Calculated properties

r²SCAN + T-matrix and Boltzmann transport predicts that Pb_Zn in IGZO (ZnInGaO4) in R3m, rhombohedral (ordered host, 1×10²⁰ defects per cm³ in charge state +2, excluding free-carrier scattering) (remark: this method missed its lab check on dopants that give free carriers; the real, disordered material conducts heat much less well) has a mean phonon-defect scattering rate τ⁻¹ at 0.5 THz from the mass perturbation VM alone of 0.027 ns⁻¹, a mean phonon-defect scattering rate τ⁻¹ at 1 THz from the mass perturbation VM alone of 0.61 ns⁻¹, a mean phonon-defect scattering rate τ⁻¹ at 1.5 THz from the mass perturbation VM alone of 6.5 ns⁻¹, a mean phonon-defect scattering rate τ⁻¹ at 2 THz from the mass perturbation VM alone of 86 ns⁻¹, a mean phonon-defect scattering rate τ⁻¹ at 3 THz from the mass perturbation VM alone of 42 ns⁻¹ and a mean phonon-defect scattering rate τ⁻¹ at 4 THz from the mass perturbation VM alone of 44 ns⁻¹.

PBEsol (partly with r²SCAN force constants) + T-matrix and Boltzmann transport gives As_O in c-indium sesquioxide (charge state +3, off-site As (interstitial–vacancy-like), free-carrier scattering neglected, defect concentration 1×10²⁰ cm⁻³) (remark: the same calculation in r2SCAN missed its lab check on dopants that give free carriers) a mean phonon-defect scattering rate τ⁻¹ at 0.5 THz from the mass perturbation VM alone of 0.0045 ns⁻¹, a mean phonon-defect scattering rate τ⁻¹ at 1 THz from the mass perturbation VM alone of 0.074 ns⁻¹, a mean phonon-defect scattering rate τ⁻¹ at 1.5 THz from the mass perturbation VM alone of 0.41 ns⁻¹, a mean phonon-defect scattering rate τ⁻¹ at 2 THz from the mass perturbation VM alone of 1.6 ns⁻¹, a mean phonon-defect scattering rate τ⁻¹ at 3 THz from the mass perturbation VM alone of 5.5 ns⁻¹ and a mean phonon-defect scattering rate τ⁻¹ at 4 THz from the mass perturbation VM alone of 8.9 ns⁻¹.

PBEsol (partly with r²SCAN force constants) + T-matrix and Boltzmann transport gives W_In in zinc-blende indium(III) arsenide in F-43m, cubic (1 × 10^20 defects per cm^3, each with charge +1 and 2 unpaired electrons, no phonon scattering by free carriers) (remark: the same calculation in r2SCAN missed its lab check on dopants that give free carriers; leaves out scattering by the defect's spin or reorientation; the host's gap nearly or wholly closes in this functional) a mean phonon-defect scattering rate τ⁻¹ at 0.5 THz from the mass perturbation VM alone of 0.032 ns⁻¹, a mean phonon-defect scattering rate τ⁻¹ at 1 THz from the mass perturbation VM alone of 1.9 ns⁻¹, a mean phonon-defect scattering rate τ⁻¹ at 1.5 THz from the mass perturbation VM alone of 13 ns⁻¹ and a mean phonon-defect scattering rate τ⁻¹ at 2 THz from the mass perturbation VM alone of 8.0 ns⁻¹.

PBEsol (partly with r²SCAN force constants) + T-matrix and Boltzmann transport gives C_Se in zinc-blende ZnSe in F-43m, cubic (q = -2, defect density 1×10²⁰ cm⁻³, without phonon-carrier scattering) (remark: the same calculation in r2SCAN missed its lab check on dopants that give free carriers) a mean phonon-defect scattering rate τ⁻¹ at 0.5 THz from the mass perturbation VM alone of 0.020 ns⁻¹, a mean phonon-defect scattering rate τ⁻¹ at 1 THz from the mass perturbation VM alone of 0.35 ns⁻¹, a mean phonon-defect scattering rate τ⁻¹ at 1.5 THz from the mass perturbation VM alone of 2.2 ns⁻¹, a mean phonon-defect scattering rate τ⁻¹ at 2 THz from the mass perturbation VM alone of 11 ns⁻¹ and a mean phonon-defect scattering rate τ⁻¹ at 3 THz from the mass perturbation VM alone of 27 ns⁻¹.

r²SCAN + T-matrix and Boltzmann transport gives W on Ga's site in β-Ga2O3 in C2/m (octahedral Ga site, charge +2, 1 unpaired electron, no free-carrier scattering, 1e20 defects/cm³) (remark: this method missed its lab check on dopants that give free carriers; leaves out scattering by the defect's spin or reorientation) a mean phonon-defect scattering rate τ⁻¹ at 1.5 THz from the mass perturbation VM alone of 1.7 ns⁻¹, a mean phonon-defect scattering rate τ⁻¹ at 2 THz from the mass perturbation VM alone of 9.6 ns⁻¹, a mean phonon-defect scattering rate τ⁻¹ at 3 THz from the mass perturbation VM alone of 82 ns⁻¹, a mean phonon-defect scattering rate τ⁻¹ at 4 THz from the mass perturbation VM alone of 53 ns⁻¹ and a mean phonon-defect scattering rate τ⁻¹ at 6 THz from the mass perturbation VM alone of 26 ns⁻¹.

PBEsol (partly with r²SCAN force constants) + T-matrix and Boltzmann transport predicts that Hf on Mg's site in MgO in Fm-3m (charge +1, 1 unpaired electron, no free-carrier scattering, 1e20 defects/cm³) (remark: the same calculation in r2SCAN missed its lab check on dopants that give free carriers; leaves out scattering by the defect's spin or reorientation; the force constants are rough; sensitive to a small gap between the defect's levels) has a mean phonon-defect scattering rate τ⁻¹ at 2 THz from the mass perturbation VM alone of 9.9 ns⁻¹, a mean phonon-defect scattering rate τ⁻¹ at 3 THz from the mass perturbation VM alone of 400 ns⁻¹, a mean phonon-defect scattering rate τ⁻¹ at 4 THz from the mass perturbation VM alone of 200 ns⁻¹, a mean phonon-defect scattering rate τ⁻¹ at 6 THz from the mass perturbation VM alone of 46 ns⁻¹, a mean phonon-defect scattering rate τ⁻¹ at 8 THz from the mass perturbation VM alone of 25 ns⁻¹ and a mean phonon-defect scattering rate τ⁻¹ at 12 THz from the mass perturbation VM alone of 20 ns⁻¹.

PBEsol (partly with r²SCAN force constants) + T-matrix and Boltzmann transport predicts that Er_Si in 4H-carborundum (quasicubic silicon position in the 4H lattice, net charge +1, 2 unpaired e⁻, defect conc. 1 x 10^20 cm^-3, free-carrier scattering not included) (remark: the same calculation in r2SCAN missed its lab check on dopants that give free carriers; leaves out scattering by the defect's spin or reorientation; rough, as its electronic state depends on the k-points; sensitive to a small gap between the defect's levels) has a mean phonon-defect scattering rate τ⁻¹ at 2 THz from the mass perturbation VM alone of 3.2 ns⁻¹, a mean phonon-defect scattering rate τ⁻¹ at 3 THz from the mass perturbation VM alone of 36 ns⁻¹, a mean phonon-defect scattering rate τ⁻¹ at 4 THz from the mass perturbation VM alone of 500 ns⁻¹, a mean phonon-defect scattering rate τ⁻¹ at 6 THz from the mass perturbation VM alone of 120 ns⁻¹, a mean phonon-defect scattering rate τ⁻¹ at 8 THz from the mass perturbation VM alone of 60 ns⁻¹ and a mean phonon-defect scattering rate τ⁻¹ at 12 THz from the mass perturbation VM alone of 67 ns⁻¹.

PBEsol (partly with r²SCAN force constants) + T-matrix and Boltzmann transport predicts that Ge on Al's site in AlSb in F-43m (charge -1, Ge relaxed off the site, like an interstitial beside a vacancy, no free-carrier scattering, 1e20 defects/cm³) (remark: the same calculation in r2SCAN missed its lab check on dopants that give free carriers; from a small supercell, whose images affect the defect strongly) has a mean phonon-defect scattering rate τ⁻¹ at 0.5 THz from the mass perturbation VM alone of 0.012 ns⁻¹, a mean phonon-defect scattering rate τ⁻¹ at 1 THz from the mass perturbation VM alone of 0.33 ns⁻¹, a mean phonon-defect scattering rate τ⁻¹ at 1.5 THz from the mass perturbation VM alone of 6.6 ns⁻¹, a mean phonon-defect scattering rate τ⁻¹ at 2 THz from the mass perturbation VM alone of 9.2 ns⁻¹ and a mean phonon-defect scattering rate τ⁻¹ at 3 THz from the mass perturbation VM alone of 2.3 ns⁻¹.

PBEsol (partly with r²SCAN force constants) + T-matrix and Boltzmann transport predicts that Zr_Al in w-aluminium nitride (1 × 10^20 defects per cm^3, each with charge -1 and 2 unpaired electrons, no phonon scattering by free carriers) (remark: the same calculation in r2SCAN missed its lab check on dopants that give free carriers; leaves out scattering by the defect's spin or reorientation; from a small supercell, whose images affect the defect strongly) has a mean phonon-defect scattering rate τ⁻¹ at 2 THz from the mass perturbation VM alone of 0.98 ns⁻¹, a mean phonon-defect scattering rate τ⁻¹ at 3 THz from the mass perturbation VM alone of 7.7 ns⁻¹, a mean phonon-defect scattering rate τ⁻¹ at 4 THz from the mass perturbation VM alone of 53 ns⁻¹, a mean phonon-defect scattering rate τ⁻¹ at 6 THz from the mass perturbation VM alone of 150 ns⁻¹, a mean phonon-defect scattering rate τ⁻¹ at 8 THz from the mass perturbation VM alone of 63 ns⁻¹ and a mean phonon-defect scattering rate τ⁻¹ at 12 THz from the mass perturbation VM alone of 58 ns⁻¹.

HSE06 (partly with r²SCAN force constants) + T-matrix and Boltzmann transport gives K on Zn's site in wurtzite ZnO in P63mc (charge -1, no free-carrier scattering, 1e20 defects/cm³) (remark: the same calculation in r2SCAN missed its lab check on dopants that give free carriers; the longest shear waves are probably too slow) a mean phonon-defect scattering rate τ⁻¹ at 0.5 THz from the mass perturbation VM alone of 0.0017 ns⁻¹ and a mean phonon-defect scattering rate τ⁻¹ at 1 THz from the mass perturbation VM alone of 0.025 ns⁻¹.

r²SCAN + T-matrix and Boltzmann transport predicts that Y_B in c-boron monoarsenide (charge state +2, off-center Y, free-carrier scattering neglected, defect concentration 1×10²⁰ cm⁻³) (remark: this method missed its lab check on dopants that give free carriers; rough, as its electronic state depends on the k-points; sensitive to a small gap between the defect's levels) has a mean phonon-defect scattering rate τ⁻¹ at 1.5 THz from the mass perturbation VM alone of 0.29 ns⁻¹, a mean phonon-defect scattering rate τ⁻¹ at 2 THz from the mass perturbation VM alone of 1.1 ns⁻¹, a mean phonon-defect scattering rate τ⁻¹ at 3 THz from the mass perturbation VM alone of 11 ns⁻¹, a mean phonon-defect scattering rate τ⁻¹ at 4 THz from the mass perturbation VM alone of 78 ns⁻¹, a mean phonon-defect scattering rate τ⁻¹ at 6 THz from the mass perturbation VM alone of 30 ns⁻¹ and a mean phonon-defect scattering rate τ⁻¹ at 8 THz from the mass perturbation VM alone of 28 ns⁻¹.

r²SCAN + T-matrix and Boltzmann transport predicts that Ba on C's site in C in Fd-3m (charge +2, 2 unpaired electrons, no free-carrier scattering, 1e20 defects/cm³) (remark: this method missed its lab check on dopants that give free carriers; leaves out scattering by the defect's spin or reorientation) has a mean phonon-defect scattering rate τ⁻¹ at 4 THz from the mass perturbation VM alone of 9.7 ns⁻¹, a mean phonon-defect scattering rate τ⁻¹ at 6 THz from the mass perturbation VM alone of 270 ns⁻¹, a mean phonon-defect scattering rate τ⁻¹ at 8 THz from the mass perturbation VM alone of 640 ns⁻¹, a mean phonon-defect scattering rate τ⁻¹ at 12 THz from the mass perturbation VM alone of 92 ns⁻¹, a mean phonon-defect scattering rate τ⁻¹ at 16 THz from the mass perturbation VM alone of 58 ns⁻¹ and a mean phonon-defect scattering rate τ⁻¹ at 24 THz from the mass perturbation VM alone of 76 ns⁻¹.

r²SCAN + T-matrix and Boltzmann transport predicts that H_P in zinc-blende boron monophosphide (charge state +2, off-center H, free-carrier scattering neglected, defect concentration 1×10²⁰ cm⁻³) (remark: this method missed its lab check on dopants that give free carriers) has a mean phonon-defect scattering rate τ⁻¹ at 1.5 THz from the mass perturbation VM alone of 0.031 ns⁻¹, a mean phonon-defect scattering rate τ⁻¹ at 2 THz from the mass perturbation VM alone of 0.096 ns⁻¹, a mean phonon-defect scattering rate τ⁻¹ at 3 THz from the mass perturbation VM alone of 0.46 ns⁻¹, a mean phonon-defect scattering rate τ⁻¹ at 4 THz from the mass perturbation VM alone of 1.4 ns⁻¹, a mean phonon-defect scattering rate τ⁻¹ at 6 THz from the mass perturbation VM alone of 6.7 ns⁻¹ and a mean phonon-defect scattering rate τ⁻¹ at 8 THz from the mass perturbation VM alone of 26 ns⁻¹.

r²SCAN + T-matrix and Boltzmann transport gives Ir_Ga in cubic gallium(III) arsenide (N_defect = 1E+20 cm-3, zero defect charge) (remark: this method missed its lab check; rough, as its electronic state depends on the k-points; rough, as its distortion may be an artifact of one k-point) a mean phonon-defect scattering rate τ⁻¹ at 0.5 THz from the mass perturbation VM alone of 0.037 ns⁻¹, a mean phonon-defect scattering rate τ⁻¹ at 1 THz from the mass perturbation VM alone of 1.0 ns⁻¹, a mean phonon-defect scattering rate τ⁻¹ at 1.5 THz from the mass perturbation VM alone of 21 ns⁻¹, a mean phonon-defect scattering rate τ⁻¹ at 2 THz from the mass perturbation VM alone of 62 ns⁻¹, a mean phonon-defect scattering rate τ⁻¹ at 3 THz from the mass perturbation VM alone of 24 ns⁻¹ and a mean phonon-defect scattering rate τ⁻¹ at 4 THz from the mass perturbation VM alone of 8.7 ns⁻¹.

PBEsol (partly with r²SCAN force constants) + T-matrix and Boltzmann transport predicts that Zn_Si in β-trisilicon tetranitride in P6_3/m, hexagonal (charge q = 0, 2S = 2, n_def = 1×10²⁰ cm⁻³) (remark: the same calculation in r2SCAN missed its lab check; leaves out scattering by the defect's spin or reorientation; this method makes the pure crystal's conductivity far too high; the force constants are rough; sensitive to a small gap between the defect's levels) has a mean phonon-defect scattering rate τ⁻¹ at 2 THz from the mass perturbation VM alone of 0.31 ns⁻¹, a mean phonon-defect scattering rate τ⁻¹ at 3 THz from the mass perturbation VM alone of 2.2 ns⁻¹, a mean phonon-defect scattering rate τ⁻¹ at 4 THz from the mass perturbation VM alone of 6.6 ns⁻¹, a mean phonon-defect scattering rate τ⁻¹ at 6 THz from the mass perturbation VM alone of 61 ns⁻¹, a mean phonon-defect scattering rate τ⁻¹ at 8 THz from the mass perturbation VM alone of 54 ns⁻¹ and a mean phonon-defect scattering rate τ⁻¹ at 12 THz from the mass perturbation VM alone of 43 ns⁻¹.